rhombohedral In2GaAlS6 (R3) (at 2 GPa) was studied in PW91, where its computed smallest direct gap equals 0.912 eV.